MgSnO2 in Pm by PBE+D3(BJ) (remark: doubtful) → reciprocal of the direction-averaged inverse hole effective mass 2.531 mₑ